Calculated properties

Within r2SCAN+rVV10, PbCa$_{2}$Cl$_{6}$ (space group R$\bar{3}$m, rhombohedral) is found to have a formation enthalpy of -2.30 eV atom⁻¹. Li3Tc3Ir4Ag2 (space group P-6m2) was studied in r²SCAN, where its formation enthalpy equals -0.17 eV atom⁻¹. Within GGA-PBE, ScGdN$_{2}$ (space group R$\bar{3}$m, rhombohedral) is found to have a formation enthalpy of -1.66 eV atom⁻¹. CdLi$_{2}$GeSe$_{4}$ (space group P$\bar{4}$2m, tetragonal) was studied in HSEsol, where its formation enthalpy equals -0.84 eV atom⁻¹. Sn8Si17O32S18 (space group P-3m1) was studied in r2SCAN+rVV10, where its formation enthalpy equals -2.10 eV atom⁻¹. AuPdNpGe$_{2}$ (space group I$\bar{4}$m2, tetragonal) was studied in GGA-PBE, where its formation enthalpy equals -0.32 eV atom⁻¹. Within HSE06+D3, SnZrSe$_{3}$ (space group R$\bar{3}$, rhombohedral) is found to have a formation enthalpy of -1.00 eV atom⁻¹. MnLi$_{2}$F$_{4}$ (space group P1, triclinic) was studied in r²SCAN, where its formation enthalpy equals -3.00 eV atom⁻¹. Within GGA-PBEsol, HfRbFrF$_{6}$ (space group R3, rhombohedral) is found to have a formation enthalpy of -3.39 eV atom⁻¹. Cd3Mn2S5 (space group I-4m2) was studied in r²SCAN, where its formation enthalpy equals -0.93 eV atom⁻¹. Cd$_{2}$TaO$_{6}$B (space group Cmcm, orthorhombic) was studied in r²SCAN, where its formation enthalpy equals -2.17 eV atom⁻¹. Within r2SCAN+rVV10, GaTeCl (space group Pnnm, orthorhombic) is found to have a formation enthalpy of -0.88 eV atom⁻¹. Within r2SCAN+U, Li4Mo3O8 (space group R3m) is found to have a formation enthalpy of -2.08 eV atom⁻¹. Cr$_{3}$InS$_{6}$ (space group R$\bar{3}$, rhombohedral) was studied in r²SCAN, where its formation enthalpy equals -0.96 eV atom⁻¹. Within r²SCAN, PbGeF6 (space group R-3m) is found to have a formation enthalpy of -2.68 eV atom⁻¹. Ir$_{5}$NiHf$_{2}$ (space group P4/mmm, tetragonal) was studied in r²SCAN, where its formation enthalpy equals -0.79 eV atom⁻¹. Within GGA-PBE, rhombohedral AlLaO$_{3}$ (space group R$\bar{3}$c, rhombohedral) is found to have a formation enthalpy of -3.27 eV atom⁻¹. In the lab, AlLaO3 (R-3c) shows a formation enthalpy of -1801.6 kJ/mol (perovskite, 298 K). Within r2SCAN+U, NiLa$_{2}$O$_{4}$ (space group P4/nmm, tetragonal) is found to have a formation enthalpy of -3.02 eV atom⁻¹. AlCuBa$_{2}$S$_{4}$ (space group Fddd, orthorhombic) was studied in HSE, where its formation enthalpy equals -1.63 eV atom⁻¹. Li5Sc2Zr3S10 (space group P3m1) was studied in r²SCAN, where its formation enthalpy equals -1.79 eV atom⁻¹. perovskite MoCaO$_{3}$ was studied in r2SCAN+U, where its formation enthalpy equals -2.64 eV atom⁻¹. In the lab, MoCaO3 (Pnma) shows a formation enthalpy of -296 kcal/mol, or -2.57 eV/atom (298 K). Within GGA-PBE, H$_{3}$B$_{7}$O$_{9}$ (space group R3, rhombohedral) is found to have a formation enthalpy of -1.85 eV atom⁻¹. Within r²SCAN, ScKS$_{2}$ (space group R$\bar{3}$m, rhombohedral) is found to have a formation enthalpy of -2.03 eV atom⁻¹. Ba2Co2O5 (space group I4/mmm) was studied in r2SCAN+U, where its formation enthalpy equals -1.93 eV atom⁻¹. Zr$_{3}$ON$_{3}$Br (space group Cmcm, orthorhombic) was studied in r²SCAN, where its formation enthalpy equals -2.19 eV atom⁻¹. Pt$_{10}$Na$_{3}$Si$_{5}$ (space group R32, rhombohedral) was studied in r²SCAN, where its formation enthalpy equals -0.72 eV atom⁻¹. Gd3Nb2B10 (space group P6/mmm) was studied in GGA-PBE, where its formation enthalpy equals -0.67 eV atom⁻¹. Within r²SCAN, NaF (space group Cmmm, orthorhombic) is found to have a formation enthalpy of -2.92 eV atom⁻¹. Experiment gives NaF (NaCl structure, Fm-3m) a formation enthalpy of -136.3 kcal/mol (298 K). Within HSE, perovskite LuGaO3 (space group Pnma) is found to have a formation enthalpy of -2.80 eV atom⁻¹. Within r2SCAN+U, MnO (space group P321, trigonal) is found to have a formation enthalpy of -1.72 eV atom⁻¹. When MnO (Fm-3m) is measured, the formation enthalpy is -90.8 kcal/mol (298 K). D023-Ga$_{3}$Zr was studied in GGA-PBE, where its formation enthalpy equals -0.49 eV atom⁻¹. Within r2SCAN+rVV10, ThI3Br (space group P41) is found to have a formation enthalpy of -1.53 eV atom⁻¹.